DFT results

inverse spinel FeGa2O4 in Imma, no. 74, start: HSE06
functional: G₀W₀@HSE06
QP energy gap E_g from HSE06-based G0W0: 1.73 eV
minimum spin-conserving direct band gap (HSE06+G0W0): 1.73 eV
CBM exchange splitting (G0W0, HSE06 starting point): 0.00 eV
energy separation between spin-up and spin-down valence band maxima from one-shot GW on HSE06: 0.00 eV